Calculated properties

β-Si3N4(0001) with 6.0 NH2/nm² and 6.0 NH/nm², band of the twist of NH2 bonded to Hf and Si (mixed with the rock of NH2 bonded to Hf and Si; one mode per cell) at the reacting site before the step N-Hf(NH2)(NEtMe)2* + NH3 → N-Hf(NH2)2(NEtMe)* + HNEtMe (earlier: Hf(NEtMe)4 binds at N-H and loses NEtMe as HNEtMe, then NH3 replaces the grafted group's NEtMe with NH2, releasing HNEtMe), cell area 1.5 nm²; r²SCAN+rVV10 (remark: such values missed their lab check in r2SCAN+rVV10); harmonic wavenumber 919 cm-1
zinc-blende GaAs (F-43m), Mg on Ga's site next to interstitial Li, charge 0, C2v symmetry, local vibrational mode: the 3rd highest of 6; r²SCAN; harmonic wavenumber 370 cm-1; harmonic wavenumber (64-site cell, one k-point) 371 cm-1; harmonic wavenumber (⁶Li in place of ⁷Li at the defect's Li) 396 cm-1; harmonic wavenumber (²⁶Mg in place of ²⁴Mg at the defect's Mg) 370 cm-1
wurtzite gallium(III) nitride (P63mc), F interstitial next to Ca on the Ga site, charge -2, Cs symmetry, local vibrational mode: the highest of 8 found about its light atoms, mostly of atoms other than the defect's F; RPBE at r²SCAN's lattice (remark: further local modes may be missing); harmonic wavenumber 807 cm-1
Q³ α-cristobalite SiO2(101) surface (4.9 SiOH nm⁻²), band of the O-H stretch of OH bonded to Si (the higher in wavenumber of 2 such; one mode per cell) at the reacting site after the step O-SiMe3* + Al2Me6 → O-Al2Me5* + SiMe4 (earlier: SiMe3(NMe2) binds at O-H and loses NMe2 as HNMe2), cell area 1.6 nm²; GGA-PBEsol (remark: such values missed their lab check in r2SCAN+rVV10; the product may have lower forms); harmonic wavenumber 3743 cm-1
Ir(111) (clean), band of the antisymmetric C-H stretch of CH2 bonded to C and Zn (mixed with the antisymmetric C-H stretch of CH3 bonded to C; one mode per cell) at the reacting site before the step ZnEt* → Zn* + Et* (earlier: ZnEt2 dissociates at its bond to Et), cell area 1.0 nm²; rev-vdW-DF2 (remark: such values missed their lab check in r2SCAN+rVV10); harmonic wavenumber 2999 cm-1
Rh(111) (clean), band of the umbrella of CH3 bonded to three Rh (one mode per cell) at the reacting site after the step InMe3 → InMe2* + Me*, cell area 1.0 nm²; r²SCAN+rVV10 (remark: such values missed their lab check in r2SCAN+rVV10; the product may have lower forms); harmonic wavenumber 1186 cm-1; harmonic wavenumber with D in place of H 888 cm-1
hydroxylated monoclinic HfO2(-111) with terminal and bridging OH densities of 2.3 and 2.3 nm⁻² respectively, band of the antisymmetric C-H stretch of CH2 bonded to two C (one mode per cell) at the reacting site after the step O-H* + Ru(EtCp)(dmpd) → O-Ru(EtCp)* + Hdmpd (dmpd = 2,4-dimethylpentadienyl), cell area 1.3 nm²; GGA-PBEsol (remark: such values missed their lab check in r2SCAN+rVV10; the product may have lower forms); harmonic wavenumber 2976 cm-1
alpha-germanium, F interstitial next to a substitutional Al impurity, at the measured lattice, charge -2, C3v symmetry, local vibrational mode: the highest of 2, mainly a stretch of Al-F; GGA-PBEsol; harmonic wavenumber (64-site cell, one k-point) 511 cm-1